Calculated properties

At the r2SCAN+rVV10 level, tetragonal (P42/nmc) Hf0.5Zr0.5O2 with Ge on 6.25% of the cation sites (clamped to the polar phase's (001) plane at +2% biaxial strain, in its own lowest orientation, one quasi-random Hf15Zr15Ge2O64 cell) (remark: not checked against measurements; the tetragonal cell is distorted, and is tetragonal only on average) shows a shortest axis of the pseudocubic unit cell of 5.024 angstrom, a second-longest pseudocubic lattice parameter of 5.118 angstrom and a longest edge of the pseudocubic cell of 5.383 angstrom.
According to ωB97M-V//r2SCAN+rVV10, the reaction O-H* + SiH2Cl2 → O-SiH2Cl* + HCl (first ligand exchange) on hexagonal wurtzite ZnO(0001) surface hydroxylated with 5.6 bridge-bonded OH per nm² (periodic surface cell, 1.08 nm²) (remark: r2SCAN+rVV10 missed its lab check on barriers; the polar slab has an unscreened field; the products lie above the transition state; the saddle covers only part of the step) has an ETS − E(separated reactants) of -1.17 eV.
At the DD-PBE0 level, substitutional Cl at the O site in low-density amorphous InGaZnO₄ (ρ = 5.24 g/cm³) (O site originally coordinated by two Zn (1.99, 2.00 Å) and two In (2.05, 2.16 Å), Fermi level at the CBM, relative to ½Cl₂ and ½O₂) (remark: a learned potential made the glass; not checked against measurements; one site in one model; the ion has left its site, so it's more like an interstitial near a neutral vacancy) shows an energy required to form the defect in charge state -1 of 2.24 eV.
At the transition-state theory on ωB97M-V//PBE0-D3(BJ) level, the gas-phase reaction SiH3Cl → SiHCl + H2 (remark: not checked against measurements) shows a log10 k∞ (s⁻¹) at 200 °C of -15.0, a log10 k∞ (s⁻¹) at 300 °C of -9.9 and a log10 k∞ (s⁻¹) at 400 °C of -6.3.
At the r2SCAN with half a core hole level, an O atom (neighbours Ga at 1.81 Å (which has 4 O), Zn at 1.94 Å (4 O), Ga at 1.98 Å (4 O); 2.94 Å from the defect) at an O vacancy (charge 0; the missing O was bonded to 1 In, 1 Ga and 2 Zn; nearest metals Ga at 1.6 Å, Zn at 1.7 Å, In at 2.4 Å, Zn at 2.6 Å and Zn at 3.3 Å) in a-InGaZnO (In:Ga:Zn = 1:1:4) (1 eV line broadening, absolute energy scale set by the measured peak of ZnO) (remark: such values missed their lab check; a learned potential made the glass) shows an onset energy of the oxygen K-edge NEXAFS spectrum at the 0.25 Mb level of 531.60 eV, an E_centroid (O K-edge XAS, 528–548 eV) of 539.07 eV, an oxygen K-edge absorption peak energy (1st of 3 peaks) of 533.8 eV, a hν at the 2nd of 3 O K-edge absorption maxima of 537.7 eV and an energy position of peak 3 of 3 in the O K-edge absorption spectrum of 545.3 eV.
At the r²SCAN level, interstitial Rh in monoclinic HfO2 in P21/c (net spin 0 μB at charge +3 and 1 μB at charge +2) (remark: a lower electronic state was found; from an extrapolated curve; such barriers missed their lab check, and real ones can be far lower) shows an Eb,n (classical, CC diagram, q = +3 before capture) of 0.74 eV.
At the DD-r2SCAN level, Mn on Si's site in Si2N2O in Cmc21 (in its lowest form at each charge) (remark: not checked against measurements) shows a relaxation volume ΔV_rel of the -1 charge state, Fermi energy at the valence band edge of 10.3 Å3 and an Ω_rel for q = -1 with EF at the conduction-band minimum of 0.2 Å3.
At the r2SCAN+rVV10 level, the reaction Cl* + H* → HCl(g) (recombinative desorption) at neighbouring atoms of two dimers in one row (Si-Cl and Si-H) on otherwise clean Si(001)-2×1 with one Ge atom in the nearest like top site not bonded to the site (periodic surface cell, 2.36 nm²) shows a ΔE_ZPE of the reaction, with the products at infinite separation of -0.09 eV.
At the r2SCAN+rVV10 level, polar orthorhombic (Pca21) HfO2 with Te on 6.25% of the cation sites (stress-free, one quasi-random Hf30Te2O64 cell, single domain, axis 1 the long one and 3 along the polarization as counted from fluorite) (remark: not checked against measurements) shows an elastic constant C44 of 97 GPa, an elastic constant C55 of 98 GPa and an elastic constant C66 of 132 GPa.
At the PBE0-D3(BJ) level, the gas-phase reaction AlH3(NEtMe2) → AlH(NEtMe2) + H2 (remark: not checked against measurements) shows a Δ‡H at 298 K (one step) of 252.9 kJ mol⁻¹ and a STS − S_reactants at 298 K and 1 bar, single step of -2 J/(mol K).
According to r2SCAN+rVV10, the reaction Si-O + NH3 → Si-NH2 + H-O of one molecule with one Si-O bond in Si₄O₅N₂ in the amorphous state (at one 1.61 Å bond picked as typical, with the attacked Si bonded to 3 O and 1 N, and the leaving O to 2 Si at an angle of 149° to the bond, before the molecule comes) (remark: a learned potential made the glass) has an atoms-in-molecules (AIM) charge on the Si undergoing attack of 3.23 e and an AIM charge on the departing oxygen atom of -1.64 e.
According to harmonic transition-state theory on RPBE//rev-vdW-DF2, the surface reaction CH₃C(CH₂)(CH₃)NH₂_ads → CH₃C(CH)(CH₃)NH₂_ads + H_ads on single-crystal Cu(111) has a log10(k1/s⁻¹), forward step, T = 200 °C of 0.4, a log10(k1/s⁻¹), forward step, T = 300 °C of 2.6, a log10(k1/s⁻¹), forward step, T = 400 °C of 4.1 and a log10 of the reverse reaction rate per site in s⁻¹ at unit coverages and 300 °C of 8.4.
At the transition-state theory on r2SCAN+rVV10 level, the reaction [C2H3O2]* + Hf(NMe2)4 → NMe2* + [C2H3O2]Hf(NMe2)3* (Hf(NMe2)4 = tetrakis(dimethylamido)hafnium) at a full inhibitor layer of acetic acid (bound by AcOH + OH* → C2H3O2* + H2O; 4.1 per nm²) on amorphous TiO2 with 4.1 OH per nm² (1.46 nm² cell, gas at 10 Pa) (remark: not checked against measurements; a higher saddle may lie on the way; an unconfirmed saddle; in the adsorbed product the ligand only bridges to the surface; one patch of a glass that a learned potential made; with estimated vibrations) shows a log10 of the reverse rate constant in s⁻¹ at 250 °C of 9.2.
According to scalar-relativistic r2SCAN, an isolated neutral Li–Ru atom pair (lowest-energy state found, μ > 0 for Ru(δ+) polarity) has a permanent dipole moment (PDM) at R = 0.1 Å of 0.91 D, a permanent dipole moment (PDM) at R = 0.125 Å of 0.93 D, a permanent dipole moment (PDM) at R = 0.15 Å of 0.93 D, a permanent dipole moment (PDM) at R = 0.2 Å of 0.95 D, a permanent dipole moment (PDM) at R = 0.25 Å of 1.04 D and a permanent dipole moment (PDM) at R = 0.3 Å of 1.16 D.
According to r2SCAN + Landauer transport, a RuAl bicrystal (CsCl structure type) with Ru atoms replaced by S at its Σ9 (221)[1-10] symmetric tilt boundary (areal solute density 1.25 atoms/nm²) (remark: this method missed its lab check on pure metals' clean boundaries; may not be converged) has a RA_doped − RA_clean of 0.252 fΩ m², a specific resistance of 1.10 fΩ m², a mean reflection coefficient for electrons of 60.3 % and a ballistic Landauer conductance per unit area of 0.5471 ×10¹⁵ S/m².
At the r²SCAN level, O at the Σ9 (114)[1-10] symmetric tilt grain boundary in bcc Mo (one solute atom per 0.84 nm²) (remark: only its sign was checked against measurements) shows a free-surface minus interface segregation energy per solute atom (Rice-Wang, negative = embrittling), with the solute at its as-cleaved surface site of -1.31 eV and a change in work of separation per unit area (solute left in its as-cleaved position) of -0.25 J m-2.
At the r²SCAN level, a Fe-for-Si substitution in 4H-silicon carbide (lattice site of multiplicity 2 and Wyckoff letter b, bonded to 4 C, bond lengths averaging 1.89 Å) shows a Bader charge on Fe for defect charge state q = +2 of 1.11 e, a Bader charge on Fe for defect charge state q = -1 of 1.21 e and a Bader charge on Fe for defect charge state q = -2 of 1.00 e.
According to binary-encounter-Bethe (BEB) theory on Hartree-Fock orbitals with an ωB97M-V threshold, gaseous PtS2 (name: platinum disulfide) (remark: not checked against measurements; its ionization threshold is unsure; Hartree-Fock's electronic state may differ from DFT's; spin-contaminated) has a maximum of the total ionization cross section σ_ion(E) for electron collisions of 12.1 Å² and an electron energy at which the ionization cross section peaks of 70 eV.
At the ωB97X-D3(BJ) level, gaseous GeCpCl3⁻ (doublet, anion of: trichloro(cyclopentadienyl)germane) shows a q_Hirshfeld(Ge) of 0.27 e, a net Hirshfeld charge on the C₅H₅ ligand of -0.32 e, a lowest Cl Hirshfeld atomic charge of -0.37 e, a maximum Cl partial atomic charge (Hirshfeld) of -0.27 e, a Hirshfeld spin population on the Ge atom of 0.43 and a Hirshfeld spin population ρs(Cp) of 0.08.
At the ωB97X-D3(BJ) level, gaseous GaH(OMe)2⁻ (doublet, anion of: hydridodimethoxogallium) shows a Ga–H distance (center to ligand) of 1.614 angstrom, a Ga–O distance (center to ligand) of 1.884 angstrom, a H-Ga-O bond angle (min.) of 107 deg, a θ_max(H–Ga–O) of 108 deg and a bond angle ∠(O–Ga–O) of 107 deg.
At the r²SCAN level, the coincidence interface of Cu(111) with Ta-terminated trigonal Ta2N(0001) (13:9 heterointerface supercell, azimuthal angle 13.9°, misfit strain of -1.2% and -1.2% accommodated in Ta₂N) (remark: not checked against measurements; an idealized interface) shows a work of separation for cohesive failure in the Cu, leaving its interfacial layer bonded to the other side of 2.92 J m-2.
According to r2SCAN+rVV10, wurtzite AlN alloyed with Sc at 25% of the cation sites ((0001) growth plane, +3% biaxial strain, disorder represented by a single quasi-random Al₃₆Sc₁₂N₄₈ supercell) (remark: this method missed its lab check) has a piezoelectric coupling coefficient kt^2 of 31.8 %.
At the harmonic transition-state theory on rev-vdW-DF2 level, SiH₂F₂(a) → SiHF₂(a) + H(a) on the Si-terminated (10-12) face of TaSi₂ (remark: this method missed its lab check on barriers) shows a log10(k1/s⁻¹), forward step, T = 200 °C of 12.7, a log10(k1/s⁻¹), forward step, T = 300 °C of 12.8, a log10(k1/s⁻¹), forward step, T = 400 °C of 12.9, a log10 of the reverse reaction rate per site in s⁻¹ at unit coverages and 300 °C of 10.5 and a log₁₀ of the surface reaction probability per collision from the gas phase at 300 °C of 0.0.
According to B3LYP-D4/C-PCM, the first intermediate in the aqueous cleavage of the Si-O bond of Si(CH2Cl)(OH)2-OSiH3 (a cluster model of a low-k film or a silane's monolayer) by HF (3 further explicit waters, etchant at 1 mol/L, associative path; at this point: adduct) has a Si-O bond distance (bond to the leaving group) of 1.790 angstrom, a length of the new Si-F bond of 1.756 angstrom and a ∠(new bond, bond to LG) of 176 deg.
At the LAK level, O-for-N substitution in the TiN(001)/a-Al₂O₃/TiN(001) stack (excess O: 5.2 nm⁻²) (interface 1, electrode-side interfacial plane, coordination 5 Ti, 8.6×10^13 cm^-2) (remark: one site in one model; only its sign was checked against measurements) shows a change in electron barrier height, ΔΦB,n (positive = higher EWF) of -0.07 eV.
At the HSE level, Sb on As's site next to a vacancy of As in CuAu-I ordered InGaAs2 in P-4m2 (an ordered alloy, in the lowest form on its migration path) (remark: a rival form or path lies close; not checked against measurements) shows a min eig(Pij), elastic dipole tensor, q = +1, EF − E_VBM = 0 (positive for expansion) of -6.1 eV, an elastic dipole P_mid (intermediate eigenvalue, positive for outward expansion of the crystal), charge +1, EF = VBM of 1.6 eV and a maximum eigenvalue of the elastic dipole tensor Pij for q = +1 and EF = E_VBM (positive = expansive) of 9.1 eV.
At the r2SCAN+rVV10 level, wurtzite Al0.67Sc0.33N with Mg on 4.17% of the cation sites and Hf on 4.17% of the cation sites (stress-free, one quasi-random Al28Sc16Hf2Mg2N48 cell, single domain) (remark: this method missed its lab check) shows a d33 of 30.3 pm/V, a d31 of -10.8 pm/V, a d15 of -2.3 pm/V and a thin-film piezoelectric coefficient d33,f along c, substrate-clamped of 14.58 pm/V.
According to rev-vdW-DF2, SiF₂(a) → SiF(a) + F(a) on the Si-terminated (110) face of Mo₃Si (remark: not checked against measurements) has a reaction energy for separately adsorbed reactants and products of 0.15 eV.
According to r2SCAN+rVV10, a polar tetragonal (P4mm) PbTiO₃(001) slab between the (001) faces of two short-circuited platinum electrodes (17 cation planes thick, ending in TiO2, fcc Pt strained to fit the film, abrupt single-domain model, with Zr in place of all the outermost cations at its top interface, polarized away from the top interface, planes counted from the interface that the polarization points away from) (remark: not checked against measurements) has a layer-projected DOS at the Fermi energy, cation layer 7 of 1.4e-06 per eV per cation, a layer-projected DOS at the Fermi energy, cation layer 8 of 1.2e-07 per eV per cation, a layer-projected DOS at the Fermi energy, cation layer 9 of 1.9e-06 per eV per cation, a layer-projected DOS at the Fermi energy, cation layer 10 of 6.4e-07 per eV per cation, a layer-projected DOS at the Fermi energy, cation layer 11 of 3.5e-05 per eV per cation and a layer-projected DOS at the Fermi energy, cation layer 12 of 1.2e-05 per eV per cation.
At the PBE0-D3(BJ)//ωB97X-D3(BJ) level, gaseous ZrCpMe (name: (cyclopentadienyl)(methyl)zirconium) (remark: not checked against measurements) shows a VIE of 5.92 eV, an adiabatic ionization potential of 5.74 eV and a vertical electron affinity of 0.48 eV.
According to ωB97M-V/SMD//B3LYP-D4 with 12 explicit outer waters, the aqueous [Cu(C₃H₆NO₂)(H₂O)] complex (linear, singlet, ligand bound by 1 amine N; ligand, in any protonation state: β-alaninate) has a total intrinsic atomic orbital (IAO) charge on the outer waters of -0.04 e.
According to PBE0-D3(BJ)//ωB97X-D3(BJ), the gas-phase electron–CH₂FCF₃ collision process yielding the CF₃CHF⁺ fragment ion, a neutral H atom and 2 free electrons (parent molecule: 1,1,1,2-tetrafluoroethane) has a thermodynamic energy threshold E_thr at 0 K of 13.83 eV.